First-principles data

## B7P2AsSb4 (R3m)
DFT-r2SCAN results
mean atomic volume: 15.7 A^3/atom

## Ca2N2Br (C2/c), on the lattice of Ca2N2I
DFT-HSE06 results
calculated E_gap: 0.00 eV

## Ba2Pd2Ag intermetallic (C2/c)
DFT-r2SCAN results
mean atomic volume: 26.8 A^3/atom

## Y3Cu4Ge4 (yttrium copper germanide) (Immm)
vdW-DF2 results
density of states N(E) averaged over approximately EF ± 0.4 eV: 0.246 states/eV per atom

## IrGa2O6 (iridium gallium oxide) (Pnnm), +2% uniaxial strain along [100], other dimensions held
DFT-r2SCAN results
density of states N(E) averaged over approximately EF ± 0.4 eV: 0.464 states/eV per atom
strain energy: 1.617 meV per atom
σ_uniaxial (tensile > 0): 2.738 GPa

## TiPtGe (P-43m)
DFT-r2SCAN results
density of states N(E) averaged over approximately EF ± 0.4 eV: 0.502 states/eV per atom
energy relative to the F-43m ordering: 333.4 meV per atom

## RhIrAl (Fmmm), on the lattice of RhCoAl
DFT-r2SCAN results
calculated E_gap: 0.00 eV

## W3Mo3Ni2 intermetallic (P4mm)
r2SCAN+rVV10 results
density of states N(E) averaged over approximately EF ± 0.2 eV: 0.757 states/eV per atom

## SnSi5N8 (Pm), +2.25% shear strain between [010] and [001]
GFN1-xTB (tight binding) results
remark: doubtful
electron effective mass: 1.20 m₀

## Sr2Al3GaSe8 (strontium aluminum gallium selenide) (Pm), on the lattice of Ba2Al3GaSe8
N12 results
direction-averaged hole mass mh (harmonic mean): 0.756 m₀

## InGa6As7 (indium gallium arsenide) (R3m)
DFT-PBEsol results
mean atomic volume: 23.5 A^3/atom

## CaZnSi (calcium zinc silicide) (P-6m2)
MACE-MPA-0 (machine-learned potential) results
E_form: -0.43 eV/atom

## Ga6P4SbAs (C222)
DFT-r2SCAN results
longitudinal sound velocity vl (polycrystalline): 5.581 km/s
isotropic aggregate VS: 3.298 km/s
θD from the mean sound velocity: 388.5 K

## Ba4PtLi (C2/m)
DFT-r2SCAN results
density of states N(E) averaged over approximately EF ± 0.2 eV: 0.856 states/eV per atom

## YAgSTe (R-3m)
r2SCAN+rVV10 results
mean atomic volume: 25.4 A^3/atom

## MgZnIn4Se8 (R3m)
DFT-HSE06 results
remark: doubtful: it includes the strain energy of another functional's geometry
E_form: -0.73 eV/atom